Computed values

Compound  Space group  Case  experiment  Method  Remark  Result
Ac5Ir2O12  C2/m  -  -  r2SCAN  -  maximum atomic magnetic moment μ_max 0.60 μ_B; magnetisation μ0M 0.00 T; E(lowest non-FM order) − E(FM) -28 meV per magnetic atom
ZnCo3Fe8O16  Cm  -  -  r2SCAN+U  -  net magnetic moment μ 0.68 μB/atom
zircon-type ScPO4  -  -  -  r2SCAN  -  B0 171 GPa
SrAuCd  Pnma  -  -  r2SCAN  -  formation energy from the elements -0.65 eV atom⁻¹
In7GaP8  F-43m  -  -  r2SCAN  -  r2SCAN electronic dielectric constant 9.66
melilite-type Ba2CoSi2O7  -  -  -  HSE06  -  net magnetic moment μ 0.00 μB/atom
Na2Ca3Cl8  R-3m  -  -  r2SCAN  -  shear modulus μ 6.9 GPa; elastic modulus 18.7 GPa
Cu2HgSiTe2Se2  C2  (100) surface  -  r2SCAN+rVV10  may be polar  γ_surf 0.71 J/m^2
LaNbO4  I4_1/a  (001) face  -  r2SCAN  -  χ (semilocal DFT) 2.67 eV; IE (semilocal DFT) 7.34 eV
SiAsTe3  R-3  -  -  r2SCAN+rVV10  -  shear modulus μ 16 GPa; elastic modulus 41 GPa
U3Pt3Sn4  I-43d  -  -  r2SCAN  -  surface energy of the most stable facet and termination 0.89 J/m^2; work function of the most stable termination of the lowest-energy surface 4.34 eV
PdSeO3  P21/m  -  -  optB86b-vdW  -  density 5.14 g/cc; decomposition energy (negative if stable) 4 meV atom⁻¹
Fe3IrSi4  R3  -  -  r2SCAN  -  shear modulus μ 111 GPa; elastic modulus 281 GPa
NaGaCl4  P212121  -  -  r2SCAN  -  shear modulus μ 6 GPa; elastic modulus 15 GPa
Sr3NiZn2  Pnma  (101) face, treated as non-magnetic  -  r2SCAN+rVV10  -  γ_surf 0.64 J/m^2
Ba2MgZr3O9  P4/mmm  -  -  r2SCAN+rVV10, without spin-orbit coupling, over all directions  -  effective mass of electrons 0.97 mₑ
Pm15LuSe8O48  P1  -  -  r2SCAN  -  formation energy from the elements -2.50 eV atom⁻¹
Sr8Hf7GeN16  C2/m  treated as non-magnetic  -  r2SCANh  -  density 8.29 g/cc
zircon-type ZrSiO4  -  (310) face  -  r2SCAN+rVV10  -  γ_surf 1.52 J/m^2
ordered NiGe0.125Si0.875  P-1  Ne interstitial  -  r2SCAN  -  excess volume of the cell with one added Ne atom over the pristine cell 19.1 Å^3; change in total magnetic moment of the cell on adding one Ne atom 0.00 μ_B
Sr2AgGe2  C2/m  -  -  r2SCAN  -  shear modulus μ 28 GPa; elastic modulus 69 GPa
Al2Se3  P-3m1  -  Al2Se3 (defect wurtzite, P63mc): band gap 3.1 eV (300 K)  HSE06  -  calculated E_gap 1.12 eV
TiNbC2  R-3m  -  -  r2SCAN  -  formation energy from the elements -0.82 eV atom⁻¹
Ca3Pt2Ge3  Cmcm  -  -  PBEsol  -  net magnetic moment μ 0.00 μB/atom